With r²SCAN, we obtain for Ga3Al2AsSb4 [Imm2] (-0.75% uniaxial strain along [010]) (remark: without LO-TO splitting) a highest Γ-point phonon frequency of 348 cm^-1.

With GGA-PBEsol, we obtain for monoclinic CsVI6 (cesium vanadium iodide) [C2/m] (remark: without LO-TO splitting) a highest Γ-point phonon frequency of 175 cm^-1.

With GGA-PBEsol, we obtain for orthorhombic intermetallic Sc2Ni2Zn [Immm] (remark: without LO-TO splitting) a highest Γ-point phonon frequency of 280 cm^-1.

With r²SCAN, we obtain for rhombohedral KNa2Au3P2 (potassium sodium gold phosphide) [R-3m] (strained +3% in shear between [1-100] and [0001]) (remark: without LO-TO splitting) a highest Γ-point phonon frequency of 358 cm^-1.

Calculations on tetragonal intermetallic Ti4RuPd [P4/mmm] (-3% (001) biaxial strain) with r²SCAN (remark: without LO-TO splitting) yield a highest Γ-point phonon frequency of 332 cm^-1.

Calculations on monoclinic Hf2ZrSSe5 [Cm] (+1% (001) biaxial strain) with r2SCAN+D3(BJ) (remark: without LO-TO splitting) yield a highest Γ-point phonon frequency of 289 cm^-1.

With B3LYP, we obtain for Mg3CdSTe3 [R3m] (remark: without LO-TO splitting) a highest Γ-point phonon frequency of 282 cm^-1.

Calculations on triclinic Ca4AsP11 [P1] (+2% (100) biaxial strain) with GGA-PBEsol (remark: without LO-TO splitting) yield a highest Γ-point phonon frequency of 452 cm^-1.

With GGA-PBEsol, we obtain for monoclinic wolframite ScNbO4 (remark: without LO-TO splitting) a highest Γ-point phonon frequency of 808 cm^-1.

Calculations on Si3N [P6322] with MACE-MPA-0 (machine-learned potential) (remark: without LO-TO splitting) yield a highest Γ-point phonon frequency of 331 cm^-1.

With GGA-PBEsol, we obtain for Mg3ZnO4 [I-42m] (remark: without LO-TO splitting) a highest Γ-point phonon frequency of 544 cm^-1.

With SevenNet-0 (machine-learned potential), we obtain for tetragonal BSi2As [I-42d] (remark: without LO-TO splitting) a highest Γ-point phonon frequency of 647 cm^-1.